Simulation summary

formula	symmetry	system	functional	remark	specific surface energy [J m⁻²]	experiment
Y2Al2GeSi	Amm2	(010) surface, 6.0 Å film	SevenNet-0 (machine-learned potential)	-	1.10	-
SnSiO4	I41/amd	(110) surface, 4.6 Å film	PBE	-	0.93	-
CaAl2Si2	P-3m1	(11-20) surface, 4.1 Å film	PET-MAD-S 1.6 (machine-learned potential)	-	0.99	-
Pd	Fm-3m	(111) surface, 17.9 Å film	MEAM (force field)	-	1.43	Pd (fcc, Fm-3m): mean surface energy = 2.1 J/m²
TiMoN₂(101̄0) surface	P3̄m1, #164	4.9 Å thin film	PBE	doubtful: it includes the strain energy of another functional's geometry	1.99	-
TiNbN₂(001) surface	I4₁/amd, #141	8.6 Å thin film	r²SCAN	-	1.41	-
ZrTiGe₂Si₂(110) surface	F222, #22	4.4 Å thin film	PBEsol	doubtful: it includes the strain energy of another functional's geometry	1.79	-
rock-salt TiN	Fm-3m	(001) surface, 14.9 Å film	PET-OMat-S (machine-learned potential)	-	1.10	-